Compound & Case & Theory & Remark & Vertical photoionization energy (electron release from charge -3) [eV] & Vertical emission energy if radiative (hole capture at charge -3) [eV] \\
\hline
corundum (alumina) & H$_\text{i}$–Ga$_\text{Al}$ complex, net spin 1 μB at charge -2 and 0 μB at charge -3, in a metastable form at charge -2 & DD-r2SCAN & it has rearranged away from the named sites; the pair isn't bound at some charges; such values missed their lab check & 3.65 & 6.50 \\